Computed values

Crystal  Space group  Case  Method  Principal ¹³C hyperfine coupling constant of smallest magnitude [MHz]  Intermediate-magnitude principal value of the ¹³C hyperfine tensor [MHz]  Principal ¹³C hyperfine coupling constant of largest magnitude [MHz]  Core polarisation term of the ¹³C isotropic HFCC [MHz]
diamond (C)  -  Cd at a substitutional site (Cd_C), charge -1, spin 1/2, about C3v symmetry, nucleus: C with 4 C at 1.52 to 1.54 Å, 3.67 Å from the atom with the most spin, mean of 3 alike  HSE06 hybrid DFT  5.29  5.44  9.24  -0.97
4H-SiC  P63mc  substitutional vanadium impurity at the Si site, 4H polytype, charge -1, spin 1, on the quasi-cubic site of Si, about C3v symmetry, nucleus: C with 3 Si at 1.85 Å and 1 V at 2.06 Å, 2.06 Å from the atom with the most spin  HSE06 hybrid DFT  -12.4  -14.2  -14.2  1.56
BN  F-43m  C-C pair (C_N–C_N), charge +1, spin 1/2, about C2v symmetry, nucleus: C with 3 B at 1.57 to 1.59 Å, part of the defect and with the most spin, mean of 2 alike  HSE06 hybrid DFT  -13.5  -21.6  51.1  -21.2